Computed values

formula; space group; case; theory; remark; result
3C-SiC; F-43m; interstitial N, in its lowest form at each charge; r2SCAN meta-GGA; not checked against measurements; "lowest principal elastic dipole moment at charge 0 (positive sign: defect expands the lattice) 8.7 eV; median of the three elastic dipole tensor eigenvalues for the defect with charge 0 (positive when the crystal tends to expand) 12.1 eV; P_1 in the 0 charge state (elastic dipole principal values ordered P_1 ≥ P_2 ≥ P_3, positive for dilatation of the crystal) 28.2 eV"
HfO2; #29; vacancy-C pair (VO–CO), in the lowest-lying minimum on its diffusion path; HSE06 hybrid DFT; "a rival form or path lies close; not checked against measurements"; "lowest diagonal component of the elastic dipole tensor in its principal axes, for charge state -2 and a Fermi level at the valence band edge (positive if it swells the crystal) 4.4 eV; intermediate principal value of the elastic dipole tensor (positive = expansive) for charge state -2, Fermi level at the VBM 7.4 eV; elastic dipole tensor, max. principal value (q = -2, E_F at VBM, > 0 for expansion) 13.6 eV"